DFT results

Within HSE06, K3Ag3As2 (R-3m) is found to have a computed minimum direct energy gap of 1.64 eV.

Within r2SCAN, CuHg2InSe4 (I-42m) is found to have a mass density of 6.90 g/cm³, an energy relative to competing phases of 2 meV per atom, a cohesive energy of the solid of 2.57 eV atom⁻¹ and a DOS(EF) of 0.01 per eV per atom.

Within r2SCAN, HfP2 (Pnma) is found to have an enthalpy of formation of -1.02 eV atom⁻¹.

Within r2SCAN, Ca7Tl3N2 (Cmmm) is found to have an incompressibility of 47 GPa.

BaGa2Se4 (Fddd) was studied in r2SCAN+rVV10, where its magnetic moment per atom equals 0.00 μ_B/atom.

Ruddlesden-Popper Sr2ZrO4 (I4/mmm) was studied in r2SCAN+rVV10, where its magnetic moment per atom equals 0.00 μ_B/atom.

Within r2SCAN, ScNb4C4 (C2/m) is found to have an enthalpy of formation of -0.72 eV atom⁻¹.

PbSn(BO3)2 (R-3) was studied in HSE06, where its atomic volume equals 12.2 A^3/atom.